DFT results

La-substituted wurtzite Al0.75Sc0.25N (16.7% cation-site substitution), -3% biaxially strained (0001) film, disorder represented by a single Al28Sc12La8N48 SQS, concerted polarization flip through the flat-layered hexagonal structure | HSE06 on r2SCAN+rVV10 geometries | computed bandgap energy (at the transition state): 2.67 eV
ZrO2:Sn (25 cat%) in the monoclinic P21/c phase, 0 GPa, Zr24Sn8O64 quasirandom supercell, single configuration | DFT-PBEsol (remark: not checked against measurements) | computed bandgap energy (counting any defect levels): 3.16 eV
polar orthorhombic (Pca21) HfO2 with Cd on 9.38% of the cation sites and compensating vacancies on 4.69% of the O sites, stress-free, one quasi-random Hf29Cd3O61 cell | DFT-r2SCAN (remark: not checked against measurements) | computed bandgap energy (counting any defect levels): 3.41 eV
Nd-doped antipolar orthorhombic Pbca HfO2 with 6.25% Nd on the cation sites and 1.56% charge-compensating O vacancies on the O sites, 0 GPa, Hf30Nd2O63 quasirandom supercell, single configuration | HSE06 on r2SCAN+rVV10 geometries (remark: not checked against measurements; 4f levels left out) | computed bandgap energy (counting any defect levels): 5.68 eV
Pca2₁ ZrO2 with 3.12% Mg on cation sites, compensated by vacancies on 1.56% of O sites, (111) layer biaxially strained by +3%, one Zr31MgO63 quasirandom cell, no configurational averaging | HSE06 on r2SCAN+rVV10 geometries (remark: not checked against measurements; the polar phase is strongly distorted) | computed bandgap energy (counting any defect levels): 5.22 eV
polar orthorhombic (Pca21) Hf0.5Zr0.5O2 with Sr on 3.12% of the cation sites and compensating vacancies on 1.56% of the O sites, (001) film at +2% biaxial strain, one quasi-random Zr16Hf15SrO63 cell | HSE06 on r2SCAN+rVV10 geometries (remark: not checked against measurements) | computed bandgap energy (counting any defect levels): 5.03 eV
rutile TiO2 with 2 Y for Ti and 1 O vacancy in 8 formula units, lowest arrangement found, (110) film at +2% biaxial strain, space group Imm2 | HSE06 on r2SCAN+rVV10 geometries (remark: not checked against measurements; for one orientation of the dopants) | computed bandgap energy: 3.99 eV
polar orthorhombic ZrO2 (space group 29) with a cation-site Ti fraction of 6.25%, film orientation (111), +1% biaxial strain, single quasi-random Zr30Ti2O64 supercell, lowest unconstrained path located for switching 32 formula units | HSE06 on r2SCAN+rVV10 geometries | computed bandgap energy (at the transition state): 4.99 eV